NaMn₆Ge₆ (sodium manganese germanide) (space group P6/mmm)
functional: DFT (PBE)
net magnetization: 0.99 μB/atom

KV3O6(SeO3)2 (space group P63)
functional: HSE06 hybrid DFT
computed smallest direct band-gap energy Eg,dir: 4.11 eV

CsInBr3 (space group P21/c)
functional: HSE06 hybrid DFT
computed smallest direct band-gap energy Eg,dir: 3.93 eV

Be₁₀Mn₃O₁₆ (beryllium manganese oxide) (space group P2/m)
functional: r2SCAN+U
bulk elastic modulus: 219 GPa

V₂Sr₃H₂O₅ (space group I4/mmm)
functional: r2SCAN linear response
Weiss temperature from linear-response exchange parameters: -34 K

Ba₂FeIrO₆ (barium iron iridium oxide) (space group R3̄m)
functional: r2SCAN meta-GGA
mean atomic volume: 13.5 Å³/atom

U-Hf compound U₂Hf (space group P6/mmm)
functional: r2SCAN meta-GGA
largest local moment: 1.13 μB
magnetization: 0.00 T
Fermi-level spin polarization magnitude: 0.0 %
min(E_non-FM) − EFM: -7 meV per magnetic atom

orthorhombic Ba₂SiO₄ (space group Pnma)
functional: an optimally tuned hybrid with spin-orbit coupling
computed electronic band gap: 7.69 eV